Calculated properties

Zr₂HfScN in P2/m, Bi on the Sc site (Bi_Sc), 1 out of 6 by PBEsol -> electronic density of states near the Fermi level (within about 0.4 eV) 0.888 states/eV per atom
La2CrGa6 in Fm-3m, (110) surface, 9.4 Å film by PET-OMat-S (machine-learned potential) (remark: not the ground state) -> specific surface energy 1.1 J m⁻²
Si₅GeC₄ in Imm2 by PET-OMat-S (machine-learned potential) -> bulk modulus 164 GPa
ZrCuTlSe₃ in Cmcm, neutral Zr on the Tl site (Zr_Tl), 36-atom supercell, referenced to the pure elements by LDA (remark: doubtful: it includes the strain energy of another functional's geometry) -> energy of formation -0.2 eV
ZnLaPO in P4/nmm, (100) face, 10.0 Å thick layer by r2SCAN -> ionisation energy 4.0 eV
MnNa₂GeO₄ in Pc, neutral Mn vacancy (V_Mn), 32 atoms per supercell by r2SCAN -> avg. 1NN radial relaxation around the defect (+ outward, − inward) 0.335 Å, displacement d_max of the most displaced host atom 1.372 Å
AgPt₉Y₂ in P4/mmm, neutral Pt on the Y site (Pt_Y), 24 atoms per supercell by BEEF-vdW -> electronic density of states near the Fermi level (within about 0.4 eV) 0.928 states/eV per atom
Cr₃Hf₂Si in P6₃/mmc, La on the Hf site (La_Hf), 1 out of 12 by r2SCAN -> energy of substitution 2.7 eV
kotulskite (PdTe) in P6₃/mmc, (101̄0) face, 7.2 Å thick layer by PBEsol -> electron work function 4.8 eV
WNb₂TaS₈ in R3m, neutral S vacancy (V_S) (site 6 of 8), 36 atoms per supercell by SCAN+rVV10 -> electronic density of states near the Fermi level (within about 0.4 eV) 0.469 states/eV per atom
PdNa₂H₄ in I4/mmm, (100) face, 13.1 Å thick layer by LAK -> calculated band gap Eg 2.5 eV
Zn₂Hg₂SeTe₃ in R3m, As on the Se site (As_Se), 1 out of 4 by HSE06 -> calculated widest band gap in the vicinity of the Fermi level 0.479 eV, calculated HOMO-LUMO gap 0.000 eV
Ni₃Si in Pm3̄m, Ir on the Ni site (Ir_Ni), 1 out of 24 by optB86b-vdW -> electronic density of states near the Fermi level (within about 0.4 eV) 0.687 states/eV per atom
K2MgH4Cr2O10 in P-1, Br substituting for O (site 3 of 5), 1 in 20 by MS-PBEl -> M_tot per cell 0.999 μB, largest local spin magnetic moment μ_spin 0.881 μB
CuBaO₄ in P1̄ by WC (remark: doubtful) -> orientationally averaged effective hole mass (harmonic average) 2.771 m₀
BaIrGeO6 in P312, (11-20) surface, 5.1 Å film by PBEsol (remark: not the ground state) -> ionisation energy 6.0 eV
ScHfCu in I4mm by vdW-DF3-opt2 -> electronic density of states near the Fermi level (within about 0.4 eV) 1.164 states/eV per atom
ScNi2Sb in Fm-3m, (110) surface, 8.7 Å film by r2SCAN (remark: doubtful) -> electronic density of states near the Fermi level (within about 0.2 eV) 0.491 states/eV per atom
Y3Cu2Ga7 in R-3m, neutral Ga vacancy (6-fold site), 48-atom cell by r2SCAN -> avg. 1NN radial relaxation around the defect (+ outward, − inward) -0.142 Å, displacement d_max of the most displaced host atom 0.149 Å
Pt₆CoMn in P4/mmm by r2SCAN+rVV10 (remark: not the ground state) -> electronic density of states near the Fermi level (within about 0.4 eV) 0.762 states/eV per atom, spin polarization around the Fermi energy -3.79 %, largest local spin magnetic moment μ_spin 4.140 μB
In₄HgP₄S in R3m, (112̄0) face, 6.2 Å thick layer by HSE06 -> specific surface energy 0.6 J m⁻²
Pt₃IrSi₄ in Pm, Ag on the Pt site (Ag_Pt) (site 3 of 3), x_Ag = 16.7% by HSE06 -> electronic density of states near the Fermi level (within about 0.4 eV) 0.178 states/eV per atom
Ba4Sn3O10 in I4/mmm, Ga substituting for Sn (site 1 of 2), 1 in 6 by HSE06 -> calculated widest band gap in the vicinity of the Fermi level 2.900 eV, calculated HOMO-LUMO gap 0.000 eV, M_tot per cell 1 μB, largest local spin magnetic moment μ_spin 0.138 μB
NbTaSc₂O₈ in C2, N on the O site (N_O) (site 4 of 4), 1 out of 32 by vdW-DF-C09 -> M_tot per cell 1 μB, largest local spin magnetic moment μ_spin 0.621 μB
AlAg₂Te₃ in Cc, Cl on the Te site (Cl_Te) (site 3 of 3), 1 out of 18 by r2SCAN -> electronic density of states near the Fermi level (within about 0.4 eV) 0.441 states/eV per atom
W₂Nb₅ in I4/mmm, (100) face, 6.4 Å thick layer by r2SCAN+SOC -> electronic density of states near the Fermi level (within about 0.2 eV) 1.090 states/eV per atom
NaCl-type InTe, Sb on the In site (Sb_In), x_Sb = 3.7% by PBEsol (remark: doubtful: the k-mesh, or the interpolation on it, may be too coarse) -> electronic density of states near the Fermi level (within about 0.4 eV) 0.495 states/eV per atom
LiBa3Ru2O9 in P-3m1, neutral O vacancy (next to 1 Ru), 30-atom cell, from the pure elements by r2SCAN -> energy of formation 2.8 eV
In6GaN7 in R-3, neutral In vacancy, 28-atom cell, from the pure elements by r2SCAN -> energy of formation 4.2 eV
Zr3Zn4Se in I4/mcm, P substituting for Se, 1 in 4 by HSE06 -> energy of substitution -0.4 eV
Sc4PdGa3 in Pmm2, neutral Pd vacancy, 32-atom cell, from the pure elements by r2SCAN+SOC (remark: doubtful: it includes the strain energy of another functional's geometry) -> energy of formation 2.6 eV
Sn₄HfS₉Se, neutral Se on the S site (Se_S) (site 3 of 9) in a sheet, 30 atoms per supercell by N12-SX -> calculated widest band gap in the vicinity of the Fermi level 1.464 eV, calculated HOMO-LUMO gap 1.464 eV